Simulation summary

We ran r2SCAN+rVV10 on MgInSbTe in Pca2₁ and found that its heat of formation is -0.56 eV per atom. When Nb₂O in P3̄1m is calculated with r²SCAN, the heat of formation is -1.30 eV per atom. We ran r²SCAN on Zr₄C₂O in C2/m and found that its heat of formation is -1.43 eV per atom. When ZnS2 in Pa-3 is calculated with r²SCAN, the heat of formation is -0.51 eV per atom. We ran PBE0 on GdY₂Sc₂ZrO₈(O₂)₂ in Cm and found that its heat of formation is -3.03 eV per atom. We ran r²SCAN on ZrNiIr in P63/mmc and found that its heat of formation is -0.71 eV per atom. We ran r2SCAN+U on V₉O₂₃ in Pmmn and found that its heat of formation is -2.18 eV per atom. When Lu₂Zn₄HfO₄S₅ in C222 is calculated with r²SCAN, the heat of formation is -2.22 eV per atom.